| crystal | space group | system | functional | remark | result |
|---|---|---|---|---|---|
| amorphous In-Ga-O with In:Ga = 2:1 | - | In atom (bonded to 6 O at 2.08 to 2.31 Å), defect-free, quenched sample 1 | HSE06 on r²SCAN geometries | such values missed their lab check, which had only other elements; a learned potential made the glass | C_Q (e²qQ/h) of ¹¹⁵In -136 MHz |
| amorphous InGaZnO4 with 6.9 OH per nm² | - | N atom (bonded to 2 C and Zr; accepting an H bond from O) of intact adsorbed ZrCp(NMe2)3, coverage 0.86 per nm² | PBEsol ΔSCF on r²SCAN+rVV10 geometries | not checked against measurements; one small patch, and a learned potential made the glass; the surface is metastable, as it has a lower form; at best metastable, as a reacted form is lower | XPS chemical shift of N 1s relative to nitrogen bonded to 2 C and Zr in gaseous cyclopentadienyl tris(dimethylamino)zirconium -0.06 eV |
| electron-impact cracking of GeOBr₂ gas to GeBr₂⁺ + O + 2e⁻ | - | - | PBE0-D3(BJ)//ωB97X-D3(BJ) | not checked against measurements | thermodynamic threshold (T = 0 K) 12.79 eV |
| ordered GeSe₀.₇₅S₀.₂₅ | P1̄ | interstitial As (Asᵢ), an ordered alloy | r²SCAN+rVV10 with HSE06 band edges | a lower state may be missing | ε(+/-) − Ev 0.23 eV; Ec − ε(+/-) 1.22 eV |
| polar o-HfO₂ with 3.12% of the cations replaced by Ca and 1.56% of the O sites left vacant as compensation | - | (001) film at +1% biaxial strain, one quasi-random Hf31CaO63 cell, uniform polarization reversal with the polar and spacer layers swapping roles | r2SCAN | not checked against measurements | ferroelectric switching barrier 23.2 meV per formula unit; energy difference between the reversed and initial states at fixed dopant positions 13.2 meV per formula unit; switched charge density along c divided by two (Ps) 44.7 μC cm⁻² |
| monoclinic HfO2 | P21/c | Nb on Hf's site next to a vacancy of O, on the O site with 4 Hf neighbours at a mean 2.20 Å, net spin 1 μB at charge -2 and 2 μB at charge -3, in a metastable form at charge -3 | HSE06 | one charge would lose its carrier to a band; the host also self-traps holes; such energies were too low in their lab check | vertical transition energy for radiative hole capture, initial charge state -3 4.91 eV |
| Al₃Sc | Pm3̄m | 1/2[11̄0](111) slip, between atomic planes 2.29 Å apart, under 3% compressive strain along the plane's normal, counting the work against that constant stress | PBEsol on r²SCAN geometries | not checked against measurements | unstable stacking energy, atoms relaxed laterally as well as along the fault normal 809 mJ/m² |
| aqueous [Ni(C6H5O2)(H2O)4]⁺ | - | octahedral, triplet, ligand bound by 1 phenolic O and 1 phenolic OH, protonated at coordinated phenolic O; ligand, in any protonation state: catecholate | B3LYP-D4/C-PCM with 12 explicit outer waters | - | mean bond length from Ni to the ligand's phenolic O 2.043 Å; mean bond length from Ni to the ligand's phenolic OH 2.093 Å; d_avg(Ni–OH₂) 2.116 Å; number of hydrogen bonds donated to outer-sphere water molecules 9; number of H-bonds accepted from outer-shell waters 6 |